wurtzite-type AlN with magnesium substituted on 8.33% and silicon on 8.33% of the cation sites, (0001) film, εxx = εyy = -2%, single SQS cell (Al40Mg4Si4N48) | r2SCAN (remark: not checked against measurements) | longitudinal acoustic velocity along c (open circuit): 11.39 km s⁻¹
low-cristobalite SiO2(101) with 4.9 single silanol groups per square nanometre, reaction O-MoCl4* + HCOOH → O-MoCl3(O2CH)* + HCl (co-reactant's ligand exchange; following O-H* + MoCl5 → O-MoCl4* + HCl; the grafted Mo is bonded to one O of the surface), 1.63 nm² surface cell | transition-state theory on HSE06-D3(BJ)//r2SCAN+rVV10 (remark: r2SCAN+rVV10 missed its lab check on barriers; a lower path may exist) | log10(k/s⁻¹) from the adsorbed state at 300 °C: 6.1 | log10(k/s⁻¹) from the adsorbed state at 400 °C: 7.2
polar orthorhombic (Pca21) Hf0.5Zr0.5O2 with Mg on 3.12% of the cation sites and compensating vacancies on 1.56% of the O sites, (111) film, εxx = εyy = +2%, single SQS cell (Zr16Hf15MgO63) | r2SCAN+rVV10 | cell volume per cation: 34.28 Å^3 | mean polar displacement of the anions from their fluorite sites: 0.250 Å | (σxx + σyy)/2 with z along the plane normal, tensile positive: 6.7 GPa
Si3N4 (space group P6_3/m), structure type β-Si3N4, tensile axis ∥ [10-10], other σij = 0 | r2SCAN | relative change in volume ΔV/V0 under 1% tensile strain: 0.5 % | relative change in volume ΔV/V0 under 2.5% tensile strain: 1.2 % | relative change in volume ΔV/V0 under 5% tensile strain: 2.4 % | relative change in volume ΔV/V0 under 7.5% tensile strain: 3.7 % | relative change in volume ΔV/V0 under 10% tensile strain: 5.0 % | relative change in volume ΔV/V0 under 12.5% tensile strain: 6.4 %
dissociation step *Al(CH3)2Br → *Al(CH3)Br + *CH3 on the (111) facet of Mo | RPBE//rev-vdW-DF2 (remark: this method puts whole depositions too far uphill) | reaction energy relative to isolated adsorbed species, without coadsorbate interactions: 0.08 eV
bare amorphous Al2O3, HfCl4 adsorbed, 1.11 nm² cell | ωB97M-V//r2SCAN+rVV10 (remark: not checked against measurements; one patch of a glass that a learned potential made) | molecular adsorption energy (negative if bound): -3.14 eV
4H-SiC, vacancy-Si pair (v_C–Si_C), 4H polytype, charge +2, on the C site with 4 Si at 1.89 Å, atom: Si with 4 Si at 2.15 to 2.20 Å, part of the defect | PBEsol ΔSCF on r2SCAN geometries (remark: such values missed their lab check; the frozen core may make Si's shifts 10 to 20% too large) | Si 2p core-level shift with respect to the site-averaged pristine bulk value: -1.79 eV
diamond cubic Si (space group Fd-3m), Au on Si's site next to Te on Si's site, net spin 1 μB at charge 0 and 0 μB at charge -1 | DD-r2SCAN | acceptor ionization energy (0/-): 0.92 eV | trap depth Ec − Et (0/-): 0.23 eV